DFT results

formula & symmetry & system & method & remark & result & experiment \\
\hline
Mn3Ge & P63/mmc & (10-11) surface, 15.0 Å film & DFT (r2SCAN) & doubtful & surface energy 1.43 J/m² & - \\
In4SSeTe2 & R3m & As_Te (site 1 of 2), site fraction 1/8 & DFT-LDA & doubtful: it includes the strain energy of another functional's geometry & substitution energy 1.05 eV & - \\
Al4Cu2Fe & I4/mmm & (101) surface, 11.5 Å slab & DFT (PBEsol) & - & surface energy 1.66 J/m² & - \\
Ir2SnU2 & P4/mbm & (100) surface, 7.6 Å slab & DFT (PBEsol) & - & work function 3.36 eV & - \\
AlBa2 & I4/mmm & Pb_Al, site fraction 1/9 & DFT (r2SCAN) & - & density of states within about 0.4 eV of the Fermi level 0.830 states/eV per atom & - \\
AgAs4Cu7Sr2 & Cc & large pair separation & hybrid DFT (HSE06) & - & density of states within about 0.4 eV of the Fermi level 0.148 states/eV per atom & - \\
Mn3Ni & I4/mmm & (100) surface, 3.5 Å film & hybrid DFT (HSE06) & doubtful & density of states within about 0.2 eV of the Fermi level 0.316 states/eV per atom; spin polarisation near the Fermi level -10.30 % & - \\
GeMg2Sc & P4/mmm & neutral Va_Sc, 32-atom simulation cell, with respect to the elemental phases & DFT (r2SCAN) & - & formation energy 1.31 eV & - \\
MgGaAlSe2Te2 & P1 & Bi substituting for Se (site 1 of 2), 1 in 10 & r2SCAN+D3(BJ) & - & net spin moment of the cell 1 μB; largest spin moment on one atom 0.310 μB & - \\
LaMgPd2Zn & I-4m2 & (100) surface, 4.0 Å slab & r2SCAN+SOC & doubtful: it includes the strain energy of another functional's geometry & surface energy 1.08 J/m² & - \\
BaK2O9Ta3 & P-3m1 & W_Ta (site 2 of 2), site fraction 1/6 & hybrid DFT (HSE06) & - & density of states within about 0.4 eV of the Fermi level 0.139 states/eV per atom & - \\
PtPd5 & C2/m & (100) surface, 6.7 Å film & optPBE-vdW & - & calculated band gap 0.00 eV & - \\
Co2Mn3 & C2/c & (001) surface, 5.8 Å slab & PET-OMat-S (machine-learned potential) & - & surface energy 3.00 J/m² & - \\
Y2ScGaN & P4/mmm & neutral Ga-on-Sc antisite, 30-atom cell & DFT (r2SCAN) & - & density of states within about 0.4 eV of the Fermi level 0.429 states/eV per atom & - \\
LaPRh & I41md & - & vdW-DF-cx & - & calculated band gap 0.00 eV & band gap = 0 eV (a metal, no gap) \\
CoRh2Se6 & - & thin (100)-oriented layer, around 9 Å in thickness, indices relative to the ordered structure's axes, outermost Se exchanged for S & rMS-RPBEl & doubtful: the average over energy may be far from the value at the Fermi level itself, and can even change the other way & density of states within about 0.2 eV of the Fermi level 0.711 states/eV per atom & - \\
Br6Cs2IrLi & P-3m1 & - & PET-OMAD-S (machine-learned potential) & - & shear modulus (Hill average) 5.11 GPa; Young's modulus (Hill average) 13.20 GPa; elastic constant C11 25.94 GPa; elastic constant C12 7.77 GPa; elastic constant C13 2.03 GPa; elastic constant C33 21.69 GPa & - \\
ordered Sc0.625In0.375N & Pmmm & - & DD-r2SCANH & - & calculated widest gap near the Fermi level 1.913 eV; calculated gap between filled and empty levels 1.913 eV & - \\
BaCa2F18Ti3 & Immm & - & DFT (PBEsol) & - & formation energy -3.65 eV per atom & - \\
Ru2PtNiAl4 & P4/mmm & (110) surface, 8.5 Å film & hybrid DFT (HSE06) & - & work function 4.92 eV & - \\
Ag2AsMn2S6 & C2/m & (110) surface, 15.2 Å slab & hybrid DFT (HSE06) & not the ground state & work function 5.04 eV & - \\
HfRe3S4Te4 & R3m & neutral Te_Re, 24-atom simulation cell, with respect to the elemental phases & optB86b-vdW & doubtful: it includes the strain energy of another functional's geometry & formation energy 3.03 eV & - \\
CsCuNa2S2 & I4/mmm & - & DFT (PBEsol) & - & lattice constant a 4.926 Å; lattice constant c 13.52 Å; density 3.102 g/cm³; mean distance to the nearest neighbour 2.556 Å; shortest distance between two atoms 2.100 Å & - \\
CHf3N4Zr2 & C2/m & - & DFT (PBEsol) & - & lattice constant a 5.575 Å; lattice constant b 3.219 Å; lattice constant c 13.24 Å & - \\
O4SrTe & Pbcn & (100) surface, 8.4 Å slab & DFT (PBEsol) & - & calculated band gap 1.43 eV & - \\
Bi2Hf6Hg & P-62m & - & PET-OMAD-S (machine-learned potential) & - & volume 22.0 Å³ per atom & - \\
AlAu2Hf & P63/mmc & (10-10) surface, 7.6 Å slab & BEEF-vdW & doubtful & density of states within about 0.2 eV of the Fermi level 0.573 states/eV per atom & - \\
In3SbSe2 & I4/mmm & neutral Sb_In (next to 1 Sb and 5 Se), 30-atom simulation cell, with respect to the elemental phases & MACE-MPA-0 (machine-learned potential) & - & formation energy 0.61 eV & - \\
CMo2N3Ta2 & P3m1 & W_Mo (next to 3 C and 3 N), 25% W doping & rVV10 & - & density of states within about 0.4 eV of the Fermi level 0.341 states/eV per atom & - \\
ZrSe2I2 & P-1 & - & BEEF-vdW & - & formation energy -1.02 eV per atom & - \\
CoCu2O5Si & C2/m & - & optB88-vdW & - & magnetic moment 0.30 μB per atom & - \\
HfPTi & P31m & neutral Va_Ti, 27-atom simulation cell, with respect to the elemental phases & PET-OMAD-S (machine-learned potential) & - & formation energy 2.09 eV & - \\